First-principles data

We ran MACE-MPA-0 (machine-learned potential) on tetragonal Ga2AgNaTe4 (I-4) (remark: doubtful: the cell and its end members may not have kept one structure) and found that its energy of mixing from AgGaTe2 and NaGaTe2 in the I-42d structure is 19.82 meV/atom.